Compound & Space group & Case & Method & Remark & ¹¹⁵In isotropic hyperfine constant [MHz] & Anisotropic ¹¹⁵In hyperfine interaction constant b (A∥ = a + 2b) [MHz] \\
\hline
bixbyite In2O3 & - & Ga(In)-N(O) pair, charge +2, spin 1/2, on the In site with 6 O at a mean 2.19 Å, about C1 symmetry, nucleus: In with 5 O at 2.16 to 2.18 Å and 1 N at 2.54 Å, 2.54 Å from the atom with the most spin & r2SCAN on HSE06 geometries & the isotropic part lacks core polarization & -76.0 & -1.78 \\
zinc-blende InP & F-43m & Fe on In's site, charge -1, spin 2, about D2d symmetry, nucleus: In with 4 P at 2.56 Å, 8.34 Å from the atom with the most spin, mean of 8 alike & DD-PBE0 on HSE06 geometries & the isotropic part lacks core polarization & 2.44 & 0.13 \\